Calculated properties

## amorphous InGaO_x (In/Ga = 1/5), O atom (bonded to 1 In and 2 Ga; 3.82 Å from the defect) at interstitial H (charge +1; as a hydroxyl; nearest metals Ga at 2.3 Å, Ga at 2.5 Å, In at 2.5 Å, Ga at 2.6 Å and Ga at 3.0 Å)
LAK on r2SCAN geometries results
remark: such values missed their lab check; a learned potential made the glass
NQCC C_Q for ¹⁷O: 5.06 MHz

## amorphous InZnO_x (In/Zn = 1/3), O atom (bonded to 3 In and 1 Zn at 1.96 to 2.37 Å), quenched sample no. 6, free of defects
DFT (r2SCAN) results
remark: such values missed their lab check; a learned potential made the glass
NQCC C_Q for ¹⁷O: 2.92 MHz
asymmetry η_Q of the quadrupole coupling tensor: 0.16

## amorphous In-Ga-Zn oxide (In:Ga:Zn = 1:4:1), O atom (bonded to 2 Ga and 1 Zn; 2.95 Å from the defect) at interstitial H (charge -1; as H on metal; nearest metals Ga at 1.7 Å, Zn at 1.9 Å, Zn at 2.6 Å, Ga at 3.1 Å and Ga at 3.3 Å)
HSE06 on r2SCAN geometries results
remark: such values missed their lab check; a learned potential made the glass; usually not the lowest form at this charge
NQCC C_Q for ¹⁷O: 4.71 MHz

## am-Ga2O3, O atom (bonded to 3 Ga; 3.70 Å from the defect) at interstitial H (charge -1; as H on metal; nearest metals Ga at 1.5 Å, Ga at 2.6 Å, Ga at 2.6 Å, Ga at 2.7 Å and Ga at 3.4 Å)
DFT (r2SCAN) results
remark: such values missed their lab check; a learned potential made the glass; usually not the lowest form at this charge
NQCC C_Q for ¹⁷O: 4.51 MHz
asymmetry η_Q of the quadrupole coupling tensor: 0.62

## amorphous In-Ga-Zn oxide (In:Ga:Zn = 5:1:3), O atom (bonded to 2 In and 2 Zn at 1.93 to 2.28 Å), defect-free, quenched sample 5
DFT (r2SCAN) results
remark: such values missed their lab check; a learned potential made the glass
NQCC C_Q for ¹⁷O: 4.20 MHz
asymmetry η_Q of the quadrupole coupling tensor: 0.73

## amorphous InZnO_x (In/Zn = 5/1), O atom (bonded to 1 In and 3 Zn; 2.82 Å from the defect) at an O vacancy holding one H (charge +1; as H on metal; the missing O was bonded to 3 In; nearest metals In at 2.0 Å, In at 2.0 Å, In at 2.2 Å, Zn at 3.3 Å and In at 3.6 Å)
HSE06 on r2SCAN geometries results
remark: such values missed their lab check; a learned potential made the glass
NQCC C_Q for ¹⁷O: -2.49 MHz

## am-InGaZnO4, O atom (neighbours Zn at 2.03 Å (which has 4 O), Zn at 2.14 Å (4 O), In at 2.16 Å (5 O), In at 2.18 Å (6 O); 2.6 Å from the defect) at an O vacancy holding one H (charge -1; as H on metal; the missing O was bonded to 3 In and 1 Zn; nearest metals In at 2.1 Å, In at 2.1 Å, In at 2.4 Å, Zn at 2.4 Å and Zn at 3.0 Å)
HSE06 on r2SCAN geometries results
remark: such values missed their lab check; a learned potential made the glass; it may ionize in a larger cell; metals trap two of the electrons, and in HSE06 such forms are almost never as stable as charge +1
NQCC C_Q for ¹⁷O: -3.64 MHz
asymmetry η_Q of the quadrupole coupling tensor: 0.69

## amorphous GaZnO_x (Ga/Zn = 1/2), O atom (bonded to 4 Zn; 3.94 Å from the defect) at interstitial H (charge +1; as a hydroxyl; nearest metals Ga at 2.4 Å, Zn at 2.4 Å, Zn at 2.5 Å, Zn at 2.9 Å and Zn at 3.0 Å)
DFT (r2SCAN) results
remark: such values missed their lab check; a learned potential made the glass; includes a lasting rearrangement of the glass
NQCC C_Q for ¹⁷O: -1.71 MHz
asymmetry η_Q of the quadrupole coupling tensor: 0.60

## amorphous InZnO_x (In/Zn = 1/2), O atom (bonded to 2 In and 2 Zn at 2.01 to 2.19 Å), quenched sample no. 7, free of defects
DFT (r2SCAN) results
remark: such values missed their lab check; a learned potential made the glass; the sign means little, as η is near 1
NQCC C_Q for ¹⁷O: -3.24 MHz
asymmetry η_Q of the quadrupole coupling tensor: 0.90

## a-In–Ga–Zn–O with cation ratio In:Ga:Zn = 1:2:1, O atom (bonded to 2 In and 2 Ga; 3.04 Å from the defect) at an O vacancy holding one H (charge -1; as H on metal; the missing O was bonded to 1 In, 1 Ga and 1 Zn; nearest metals In at 1.6 Å, Zn at 1.9 Å, Ga at 2.1 Å, Ga at 3.1 Å and Ga at 3.3 Å)
HSE06 on r2SCAN geometries results
remark: such values missed their lab check; a learned potential made the glass; it may ionize in a larger cell; metals trap two of the electrons, and in HSE06 such forms are almost never as stable as charge +1; includes a lasting rearrangement of the glass
NQCC C_Q for ¹⁷O: 2.73 MHz

## amorphous In-Ga-Zn oxide (In:Ga:Zn = 3:2:1), O atom (bonded to 3 In and 1 Ga at 1.79 to 2.59 Å), defect-free, quenched sample 4
DFT (r2SCAN) results
remark: such values missed their lab check; a learned potential made the glass
NQCC C_Q for ¹⁷O: -3.16 MHz
asymmetry η_Q of the quadrupole coupling tensor: 0.77

## a-In–Ga–Zn–O with cation ratio In:Ga:Zn = 2:3:1, O atom (bonded to 2 In, 1 Ga and 1 Zn; 3.47 Å from the defect) at interstitial H (charge +1; as a hydroxyl; nearest metals Ga at 2.3 Å, In at 2.6 Å, In at 2.7 Å, In at 2.9 Å and In at 2.9 Å)
LAK on r2SCAN geometries results
remark: such values missed their lab check; a learned potential made the glass
NQCC C_Q for ¹⁷O: -2.41 MHz

## amorphous In-Zn oxide (In:Zn = 2:1), O atom (bonded to 3 In and 1 Zn; 3.65 Å from the defect) (the lower in coupling of 2 such) at interstitial H (charge -1; as a hydroxyl; nearest metals Zn at 2.5 Å, In at 2.5 Å, Zn at 2.5 Å, In at 2.9 Å and Zn at 3.1 Å)
HSE06 on r2SCAN geometries results
remark: such values missed their lab check; a learned potential made the glass; it may ionize in a larger cell; metals trap two of the electrons, and in HSE06 such forms are almost never as stable as charge +1
NQCC C_Q for ¹⁷O: -2.54 MHz

## amorphous In-Ga-Zn oxide (In:Ga:Zn = 3:1:1), O atom (bonded to 4 In; 3.17 Å from the defect) at an O vacancy (charge +2; the missing O was bonded to 2 In and 1 Ga; nearest metals Ga at 2.1 Å, In at 2.2 Å, In at 2.3 Å, In at 3.2 Å and Zn at 3.3 Å)
DFT (r2SCAN) results
remark: such values missed their lab check; a learned potential made the glass; includes a lasting rearrangement of the glass
NQCC C_Q for ¹⁷O: 1.51 MHz
asymmetry η_Q of the quadrupole coupling tensor: 0.80

## amorphous InGaO_x (In/Ga = 1/2), O atom (bonded to 3 In and 1 Ga; 3.73 Å from the defect) at an O vacancy (charge +2; the missing O was bonded to 2 In and 2 Ga; nearest metals In at 2.0 Å, Ga at 2.3 Å, Ga at 2.4 Å, In at 2.5 Å and In at 3.5 Å)
HSE06 on r2SCAN geometries results
remark: such values missed their lab check; a learned potential made the glass; the sign means little, as η is near 1
NQCC C_Q for ¹⁷O: -2.17 MHz

## amorphous In-Ga oxide (In:Ga = 2:1), O atom (bonded to 3 In and 1 Ga; 2.74 Å from the defect) at an O vacancy with one H 4.1 Å away (charge -1; as H on metal; the missing O was bonded to 1 In and 2 Ga; the metals nearest to the vacant site are In at 1.6 Å, In at 1.6 Å, In at 2.9 Å, In at 3.2 Å and Ga at 3.5 Å)
DFT (r2SCAN) results
remark: such values missed their lab check; a learned potential made the glass; metals trap two of the electrons, and in HSE06 such forms are almost never as stable as charge +1
NQCC C_Q for ¹⁷O: 1.69 MHz
asymmetry η_Q of the quadrupole coupling tensor: 0.29

## amorphous GaZnO_x (Ga/Zn = 2/1), O atom (bonded to 2 Ga and 1 Zn; 3.55 Å from the defect) at interstitial H (charge -1; as a hydroxyl; nearest metals Ga at 2.4 Å, Ga at 2.6 Å, Ga at 2.9 Å, Zn at 3.0 Å and Ga at 3.1 Å)
LAK on r2SCAN geometries results
remark: such values missed their lab check; a learned potential made the glass; metals trap two of the electrons
NQCC C_Q for ¹⁷O: 6.03 MHz

## amorphous GaZnO_x (Ga/Zn = 5/1), O atom (bonded to 3 Ga at 1.81 to 1.88 Å) (the lower in coupling of 2 such), quenched sample no. 5, free of defects
HSE06 on r2SCAN geometries results
remark: such values missed their lab check; a learned potential made the glass
NQCC C_Q for ¹⁷O: 5.05 MHz

## a-In–Ga–Zn–O with cation ratio In:Ga:Zn = 1:1:4, O atom (bonded to 1 In, 1 Ga and 1 Zn; 2.71 Å from the defect) at interstitial H (charge +1; as a hydroxyl; nearest metals Zn at 2.4 Å, In at 2.5 Å, Zn at 2.5 Å, In at 2.6 Å and Zn at 2.7 Å)
LAK on r2SCAN geometries results
remark: such values missed their lab check; a learned potential made the glass; includes a lasting rearrangement of the glass; the sign means little, as η is near 1
NQCC C_Q for ¹⁷O: -2.77 MHz